First-principles data

We ran SevenNet-l3i5 (machine-learned potential) on MoRb2OCl5 in No. 107 and found that its V/N is 29.5 Å3/atom.

When C5H5NO3 in No. 62 (at 4 GPa) is calculated with r2SCAN+D3(BJ), the longest C bond length in the first coordination shell is 1.462 Å and the ΔV/V is -14.51 %.

We ran GGA-PBEsol on Li4La4SiGe3 in No. 5 and found that its formation enthalpy is -0.45 eV/atom.

We ran rVV10 on C8H6BrN3O2 in No. 2 (-2.4% biaxial strain in the (001) plane) (remark: doubtful) and found that its orientationally averaged effective hole mass (harmonic average) is 2.853 m_0.

We ran r2SCAN+D3(BJ) on C6H3F3 in No. 15 (at 6 GPa) and found that its wavenumber of the lowest-lying optical phonon at the Brillouin zone centre (negative if imaginary) is 55.55 cm⁻¹.

When Mn2C in No. 58 (spins up-up-down-down) is calculated with r²SCAN, the net magnetic moment μ is 0.00 μB/atom.

We ran rSCAN on Ca2AuO2Cl in R-3m (-2% biaxial strain in the (0001) plane) and found that its ΔE vs. the undeformed cell is 6.320 meV per atom and its mean in-plane normal stress in the tension-positive convention is -2.679 GPa.

We ran r²SCAN on Pb2CdSnTe4 in Imma (Imma order with 46% unlike pairs) and found that its V/N is 32.4 Å3/atom.